Simulation summary

DD-PBE0 on HSE06 geometries run on bixbyite In2O3 in Ia-3, Mg on In's site next to Mg on In's site, charge -1, spin 1/2, on the In site with 6 O at a mean 2.18 Å and the In site with 6 O at a mean 2.19 Å, about C1 symmetry, nucleus: O with 3 In at 2.14 to 2.20 Å and 1 Mg at 2.18 Å, 2.8 Å from the atom with the most spin (remark: this charge is never the stable one) finished: a_iso(¹⁷O) = -4.30 MHz, anisotropic ¹⁷O hyperfine coupling constant b (A∥ = a + 2b) = -7.16 MHz, ¹⁷O quadrupole coupling constant = 3.75 MHz, Voronoi atomic spin population ρ = 0.039 electrons
PBEsol on HSE06 geometries run on zinc oxide (ZnO), palladium at the zinc position, charge -1, spin 1/2, about Cs symmetry, nucleus: O with 3 Zn at 1.90 to 1.95 Å and 1 Pd at 2.11 Å, 2.11 Å from the atom with the most spin, mean of 2 alike finished: a_iso(¹⁷O) = -4.75 MHz, anisotropic ¹⁷O hyperfine coupling constant b (A∥ = a + 2b) = -10.9 MHz, ¹⁷O quadrupole coupling constant = 1.08 MHz, Voronoi atomic spin population ρ = 0.068 electrons
HSE run on α-quartz GeO2 in P3121, N on O's site next to interstitial H, charge +1, spin 1/2, about C1 symmetry, nucleus: O with 2 Ge at 1.74 to 1.75 Å, 3.28 Å from the atom with the most spin finished: a_iso(¹⁷O) = -2.03 MHz, anisotropic ¹⁷O hyperfine coupling constant b (A∥ = a + 2b) = -1.13 MHz, ¹⁷O quadrupole coupling constant = -7.40 MHz, EFG asymmetry parameter η = 0.64, Voronoi atomic spin population ρ = 0.005 electrons, site-projected net spin of p character (PAW sphere) = 0.004 electrons
PBEsol on HSE06 geometries run on hafnia (HfO₂) in Pca2₁, No. 29, yttrium at the hafnium position next to aluminum at the hafnium position, charge -1, spin 1/2, about C1 symmetry, nucleus: O with 1 Al at 1.99 Å, 2 Hf at 2.06 to 2.19 Å and 1 O at 2.28 Å, 2.28 Å from the atom with the most spin (remark: this charge is never the stable one; the electron may be partly the host's own) finished: a_iso(¹⁷O) = -36.8 MHz, anisotropic ¹⁷O hyperfine coupling constant b (A∥ = a + 2b) = -47.0 MHz, ¹⁷O quadrupole coupling constant = -3.82 MHz, Voronoi atomic spin population ρ = 0.301 electrons
PBEsol on HSE06 geometries run on θ-Al2O3 in C2/m, Mg on Al's site, charge +1, spin 1, on the Al site with 6 O at a mean 1.93 Å, about Cs symmetry, nucleus: O with 3 Al at 1.76 to 1.90 Å, 2.95 Å from the atom with the most spin, mean of 2 alike finished: a_iso(¹⁷O) = -2.52 MHz, anisotropic ¹⁷O hyperfine coupling constant b (A∥ = a + 2b) = -4.86 MHz, ¹⁷O quadrupole coupling constant = 1.77 MHz, Voronoi atomic spin population ρ = 0.061 electrons
DD-PBE0 on HSE06 geometries run on m-zirconium dioxide, silver at the zirconium position, charge 0, spin 1/2, about C1 symmetry, nucleus: O with 1 Ag at 1.98 Å and 2 Zr at 2.10 to 2.15 Å, 2.77 Å from the atom with the most spin (remark: a lower, rearranged state exists) finished: a_iso(¹⁷O) = -6.30 MHz, anisotropic ¹⁷O hyperfine coupling constant b (A∥ = a + 2b) = -3.96 MHz, ¹⁷O quadrupole coupling constant = -7.01 MHz, Voronoi atomic spin population ρ = 0.022 electrons
HSE run on ordered Hf₀.₅Zr₀.₅O₂ in Pc, No. 7, lanthanum at the hafnium position next to aluminum at the zirconium position, polar orthorhombic phase, Hf and Zr in alternate (001) planes, charge -1, spin 1/2, about C1 symmetry, nucleus: O with 1 O at 2.11 Å, 1 Zr at 2.12 Å and 2 Hf at 2.13 to 2.17 Å, 2.11 Å from the atom with the most spin (remark: this charge is never the stable one) finished: a_iso(¹⁷O) = -73.5 MHz, anisotropic ¹⁷O hyperfine coupling constant b (A∥ = a + 2b) = -76.2 MHz, ¹⁷O quadrupole coupling constant = -6.58 MHz, EFG asymmetry parameter η = 0.33, Voronoi atomic spin population ρ = 0.459 electrons, l = 0 projected spin population in the atom's PAW sphere = 0.012 electrons
r²SCAN on HSE06 geometries run on rutile (titanium dioxide), silver at the titanium position, charge 0, spin 1/2, about D2h symmetry, nucleus: O with 2 Ti at 1.92 to 2.01 Å and 1 Ag at 2.01 Å, 2.01 Å from the atom with the most spin, mean of 4 alike (remark: this charge is never the stable one; in a test radical the isotropic part was over 25% off the all-electron value) finished: a_iso(¹⁷O) = -14.7 MHz, anisotropic ¹⁷O hyperfine coupling constant b (A∥ = a + 2b) = -6.27 MHz
DD-PBE0 on HSE06 geometries run on cubic Y2O3 in Ia-3, Ti on Y's site, charge +2, spin 1/2, on the Y site with 6 O at a mean 2.28 Å, about C1 symmetry, nucleus: O with 4 Y at 2.21 to 2.38 Å, 2.75 Å from the atom with the most spin finished: a_iso(¹⁷O) = -14.8 MHz, anisotropic ¹⁷O hyperfine coupling constant b (A∥ = a + 2b) = -13.1 MHz, Voronoi atomic spin population ρ = 0.074 electrons
DD-PBE0 on HSE06 geometries run on quartz (silica) in P3₂21, No. 154, interstitial copper atom next to sulfur at the oxygen position, charge 0, spin 1/2, about C1 symmetry, nucleus: O with 2 Si at 1.61 to 1.66 Å, 2.86 Å from the atom with the most spin (remark: this charge is never the stable one) finished: a_iso(¹⁷O) = -77.6 MHz, anisotropic ¹⁷O hyperfine coupling constant b (A∥ = a + 2b) = -17.9 MHz, ¹⁷O quadrupole coupling constant = -4.43 MHz, Voronoi atomic spin population ρ = 0.110 electrons
HSE run on beta-Ga2O3 in C2/m, Hf on Ga's site next to Li on Ga's site, charge +1, spin 1, on the Ga site with 4 O at a mean 1.84 Å and the Ga site with 6 O at a mean 2.00 Å, about C1 symmetry, nucleus: O with 2 Ga at 1.89 to 2.01 Å and 1 Li at 1.93 Å, 2.99 Å from the atom with the most spin finished: a_iso(¹⁷O) = -29.4 MHz, anisotropic ¹⁷O hyperfine coupling constant b (A∥ = a + 2b) = -63.7 MHz, ¹⁷O quadrupole coupling constant = -12.7 MHz, EFG asymmetry parameter η = 0.52, Voronoi atomic spin population ρ = 0.838 electrons, l = 0 projected spin population in the atom's PAW sphere = 0.013 electrons
DD-PBE0 on HSE06 geometries run on rutile tin dioxide, calcium at the tin position, charge -1, spin 1/2, about Cs symmetry, nucleus: O with 3 Sn at 2.07 to 2.10 Å, 2.84 Å from the atom with the most spin, mean of 2 alike finished: a_iso(¹⁷O) = -2.47 MHz, anisotropic ¹⁷O hyperfine coupling constant b (A∥ = a + 2b) = -4.21 MHz, ¹⁷O quadrupole coupling constant = 6.34 MHz, Voronoi atomic spin population ρ = 0.021 electrons
HSE run on hafnium silicate (HfSiO₄) in I4₁/amd, No. 141, lanthanum at the hafnium position next to lanthanum at the hafnium position, charge -1, spin 1/2, about C2h symmetry, nucleus: O with 1 Si at 1.61 Å and 2 La at 2.33 to 2.38 Å, with the most spin, mean of 2 alike finished: a_iso(¹⁷O) = -20.2 MHz, anisotropic ¹⁷O hyperfine coupling constant b (A∥ = a + 2b) = -43.0 MHz, Voronoi atomic spin population ρ = 0.263 electrons, l = 0 projected spin population in the atom's PAW sphere = 0.004 electrons, site-projected net spin of p character (PAW sphere) = 0.229 electrons
r²SCAN on HSE06 geometries run on magnesium oxide (MgO), titanium at the magnesium position next to sodium at the magnesium position, charge -1, spin 1, about C2v symmetry, nucleus: O with 6 Mg at 2.10 to 2.11 Å, 4.72 Å from the atom with the most spin, mean of 4 alike (remark: in a test radical the isotropic part was over 25% off the all-electron value) finished: a_iso(¹⁷O) = -0.45 MHz, anisotropic ¹⁷O hyperfine coupling constant b (A∥ = a + 2b) = -0.13 MHz
r²SCAN on HSE06 geometries run on tetragonal SrTiO3 in I4/mcm, vanadium (V, which isn't a vacancy) on Ti's site, charge 0, spin 1/2, about C1 symmetry, nucleus: O with 1 Ti at 1.89 Å, 1 V at 2.02 Å and 2 Sr at 2.69 to 2.70 Å, 2.02 Å from the atom with the most spin (remark: some of the distortion may be the host's own; in a test radical the isotropic part was over 25% off the all-electron value) finished: a_iso(¹⁷O) = 1.83 MHz, anisotropic ¹⁷O hyperfine coupling constant b (A∥ = a + 2b) = -0.35 MHz
DD-PBE0 on HSE06 geometries run on hexagonal lanthana in P3̄m1, No. 164, missing oxygen atom next to silicon at the lanthanum position, charge +2, spin 1/2, on the O site with 6 La at a mean 2.73 Å, about Cs symmetry, nucleus: O with 1 Si at 1.65 Å and 3 La at 2.65 to 2.84 Å, 5.35 Å from the atom with the most spin, mean of 2 alike finished: a_iso(¹⁷O) = -6.73 MHz, anisotropic ¹⁷O hyperfine coupling constant b (A∥ = a + 2b) = -1.27 MHz, ¹⁷O quadrupole coupling constant = -3.09 MHz, Voronoi atomic spin population ρ = 0.041 electrons
DD-PBE0 on HSE06 geometries run on zircon-type ZrSiO₄, missing oxygen atom next to nitrogen at the oxygen position, charge +2, spin 1/2, about Cs symmetry, nucleus: O with 1 Si at 1.63 Å and 2 Zr at 2.13 to 2.31 Å, 2.72 Å from the atom with the most spin, mean of 2 alike finished: a_iso(¹⁷O) = -12.4 MHz, anisotropic ¹⁷O hyperfine coupling constant b (A∥ = a + 2b) = -5.15 MHz, ¹⁷O quadrupole coupling constant = -2.74 MHz, Voronoi atomic spin population ρ = 0.029 electrons